Crystal  Symmetry  Case  Functional  Remark  Result
TiMo₂TaS₈  #187  Fe incorporated on the Mo sublattice (FeMo), 1 in 6  r2SCAN+rVV10  -  density of states within about 0.4 eV of the Fermi level 0.363 states/eV per atom; spin polarisation near the Fermi level 29.23 %; largest spin moment on one atom 1.762 μB
PdAgS₄(010) surface  #13  11.6 Å film  DFT (PBEsol)  -  density of states within about 0.2 eV of the Fermi level 0.564 states/eV per atom
Pt₂Co₄Ni₃IrAl₁₀  #8  -  DFT (PBEsol)  -  density of states within about 0.4 eV of the Fermi level 0.530 states/eV per atom; spin polarisation near the Fermi level -9.32 %; largest spin moment on one atom 0.628 μB; energy of mixing from PtCo2Ni2Al5 and PtCo2Ir2Al5 in the R3m structure 5.031 meV/atom
ZrNbTe4  P-3m1  neutral Zr vacancy, 24-atom cell  HISS  -  density of states within about 0.4 eV of the Fermi level 0.524 states/eV per atom
CaTa2O6  C2/m  neutral O interstitial, 36-atom cell, from the pure elements  MACE-MPA-0 (machine-learned potential)  -  defect formation energy 0.87 eV
KAsF₆(001) surface  #12  12.6 Å film  SevenNet-0 (machine-learned potential)  -  surface energy 0.02 J/m2
CaPdGa₂Ge  #107  neutral interstitial B atom (Bᵢ), 25-atom cell, from the pure elements  r2SCAN+rVV10  -  defect formation energy 2.27 eV
Y3PtPd2Sn3  P-62m  (10-10) surface, 6.4 Å film  hybrid DFT (HSE06)  doubtful: it includes the strain energy of another functional's geometry  surface energy 1.33 J/m2